In-Zn-O in the amorphous phase (In:Zn at. ratio 2:1), O atom (bonded to 2 In and 2 Zn; 3.08 Å from the defect) at an O vacancy holding two H (charge 0; as two H on metals; the missing O was bonded to 1 In and 2 Zn; nearest metals Zn at 2.0 Å, In at 2.1 Å, Zn at 2.3 Å, In at 3.4 Å and In at 3.4 Å) by r²SCAN (remark: such values missed their lab check; a learned potential made the glass) -> ¹⁷O quadrupolar coupling constant C_Q 2.98 MHz, EFG tensor asymmetry 0.24
a-InGaZnO (In:Ga:Zn = 1:4:1), O atom (bonded to 1 In, 1 Ga and 1 Zn; 3.25 Å from the defect) at an O vacancy holding one H (charge +1; as H on metal; the missing O was bonded to 1 In and 2 Ga; nearest metals Ga at 2.1 Å, In at 2.5 Å, Ga at 2.6 Å, Ga at 3.2 Å and Ga at 3.4 Å) by LAK on r²SCAN geometries (remark: such values missed their lab check; a learned potential made the glass) -> ¹⁷O quadrupolar coupling constant C_Q 5.24 MHz
amorphous In-Ga-Zn oxide (In:Ga:Zn = 2:1:2), O atom (bonded to 4 In; 3.30 Å from the defect) at an O vacancy holding one H (charge -1; as H on metal; the missing O was bonded to 1 In, 1 Ga and 1 Zn; nearest metals Ga at 1.8 Å, Zn at 1.9 Å, Zn at 2.5 Å, In at 2.7 Å and Ga at 3.6 Å) by r²SCAN (remark: such values missed their lab check; a learned potential made the glass; it may ionize in a larger cell; metals trap two of the electrons, and in HSE06 such forms are almost never as stable as charge +1) -> ¹⁷O quadrupolar coupling constant C_Q -2.49 MHz, EFG tensor asymmetry 0.45
amorphous In-Ga-Zn oxide (In:Ga:Zn = 1:1:4), O atom (bonded to 1 Ga and 2 Zn; to 1 Ga and 3 Zn without the defect; 3.80 Å from the defect) at interstitial H (charge -1; as a hydroxyl; nearest metals Zn at 2.5 Å, Zn at 2.5 Å, In at 2.7 Å, Zn at 2.7 Å and Zn at 2.8 Å) by r²SCAN (remark: such values missed their lab check; a learned potential made the glass; metals trap two of the electrons, and in HSE06 such forms are almost never as stable as charge +1; includes a lasting rearrangement of the glass) -> ¹⁷O quadrupolar coupling constant C_Q -4.62 MHz, EFG tensor asymmetry 0.37